| formula | symmetry | system | method | remark | result |
|---|---|---|---|---|---|
| MgCr3VSe8 | R3m | - | PBEsol | - | CBM effective mass 1.31 mₑ |
| rhombohedral ordered TiGa₀.₅Al₁.₅ | R3̄m | - | PET-MAD-S 1.6 (machine-learned potential) | - | frequency of the lowest Γ-point optical mode (negative values denote imaginary frequencies) 85.10 cm^-1 |
| NiIn5 | I4/mcm | +1.5% biaxial strain in the (001) plane | r²SCAN | - | mean atomic volume 22.6 Å³ per atom |
| Na2H4ScO4Cl | P4/nmm | - | EV93 | - | CBM effective mass 0.53 mₑ |
| triclinic Cu₂GaAlS₄ | P1 | - | PBEsol | doubtful: it relaxed to a cell whose proportions differ from the given one's by over 8% | heat of formation -0.68 eV per atom |
| trigonal Sn₆GeSi₅ | P3m1 | (112̄0) biaxial strain, ε = +0.75% | PBEsol | - | mean atomic volume 27.2 Å³ per atom |
| AsFCl2 | Cm | at 4 GPa | optB88-vdW | - | CBM effective mass 0.67 mₑ |
| tetragonal SrY₂F₈ | P4/mmm | - | HSE06 | - | heat of formation -4.24 eV per atom |